Simulation summary

At the DFT (r2SCAN) level, the (100) surface of ZrTi4N [C2/c] shows a surface energy per unit area of 2.03 J m-2.

According to DFT (r2SCAN), the (100) face of rock-salt InP has a surface energy per unit area of 0.48 J m-2. As measured, InP (F-43m) has a surface energy of 0.86 J/m² (single crystal, (110) face, indentation bend fracture).

According to DFT (r2SCAN), the (11-20) surface of Rb3NaRu2O8 [P-3m1] has a surface energy per unit area of 0.29 J m-2.

At the DFT (r2SCAN) level, the (10-10) face of NiCo₃ [P6₃/mmc, No. 194] shows a surface energy per unit area of 2.44 J m-2.

According to r²SCAN+rVV10, the (0001) face of B₆P [R-3m, No. 166] (remark: may be polar) has a surface energy per unit area of 3.35 J m-2.

According to DFT (r2SCAN), the (331) face of Cd₃Zr₃O [Fd-3m, No. 227] has a surface energy per unit area of 1.38 J m-2.

According to r²SCAN+U+rVV10, the (013) surface of LiTiVO4 [Imma] (remark: may be polar) has a surface energy per unit area of 1.44 J m-2.

At the DFT (r2SCAN) level, the (01-1) face of VBi₃O₇ [P-1, No. 2] shows a surface energy per unit area of 0.46 J m-2.

At the DFT (r2SCAN) level, the (100) face of Mo₃Nb₈RhO₃₂ [P1, No. 1] (remark: may be polar) shows a surface energy per unit area of 0.89 J m-2.

According to r²SCAN+rVV10, the (110) face of LiGe₂As₃ [Cc, No. 9] (remark: may be polar) has a surface energy per unit area of 0.70 J m-2.

According to DFT (r2SCAN), the (100) face of In₃Rh₄Nd₂ [Cmce, No. 64] has a surface energy per unit area of 1.37 J m-2.

According to r²SCAN+U, the (211) face of NiMg₆O₈ [Fm-3m, No. 225] (spin polarisation off) has a surface energy per unit area of 2.43 J m-2.